First-principles data

CoV (P2/m)
functional: vdW-DF3-opt1
volume: 11.3 Å³/atom

K2CsPO4 (I-42m), at 5 gigapascals
functional: vdW-DF3-opt2
volume: 16.8 Å³/atom

IrRh2V (Ama2)
functional: r2SCAN+D3(BJ)-ATM+SOC
volume: 13.5 Å³/atom

Sr4N2HI (R-3m)
functional: PBE0+SOC
volume: 23.3 Å³/atom

AsSe4SF (P1)
functional: r2SCAN+D3(BJ)
volume: 25.4 Å³/atom

Sc2PS (P4/mmm)
functional: TM
volume: 18.0 Å³/atom

GeSi6C (P3m1)
functional: PET-OMAD-S (machine-learned potential)
volume: 17.7 Å³/atom

InLaSi2 (P-3m1)
functional: DFT-HSE06
volume: 23.6 Å³/atom